First-principles data

When AuTa (P4/nmm) is calculated with DFT (PBEsol), the formation energy from the elements is -0.10 eV atom⁻¹.

We ran DFT (PBEsol) on CuPd2Mg (P4/mmm) and found that its formation energy from the elements is -0.44 eV atom⁻¹.

When Ga2Al2BAs5 (R3m) is calculated with PET-OMAD-S (machine-learned potential), the formation energy from the elements is -0.17 eV atom⁻¹.

When BaGeS2 (Pm) is calculated with vdW-DF3-opt2 (remark: doubtful: it includes the strain energy of another functional's geometry), the formation energy from the elements is -1.37 eV atom⁻¹.

We ran hybrid DFT (HSE06) on IrPtNiAl3 (P4mm) (remark: doubtful: it includes the strain energy of another functional's geometry) and found that its formation energy from the elements is -1.00 eV atom⁻¹.

We ran hybrid DFT (HSE06) on AlTaO4 (I41md) and found that its formation energy from the elements is -3.04 eV atom⁻¹.

When Cu3Ti (Fm-3m) is calculated with r2SCAN-L, the formation energy from the elements is -0.05 eV atom⁻¹.

When GaAl3Zn4As4O4 (P1) is calculated with hybrid DFT (HSE06), the formation energy from the elements is -1.04 eV atom⁻¹.

We ran DFT (r2SCAN) on LiAg5 (Pmmm) and found that its formation energy from the elements is -0.07 eV atom⁻¹.

When ZrTa2Si3C6 (P3m1) is calculated with MACE-MPA-0 (machine-learned potential), the formation energy from the elements is -0.02 eV atom⁻¹.

We ran DFT (PBEsol) on IrNiGe (P4/nmm) and found that its formation energy from the elements is -0.18 eV atom⁻¹.

When WTi5Sb2 (P-4m2) is calculated with DFT (r2SCAN), the formation energy from the elements is -0.34 eV atom⁻¹.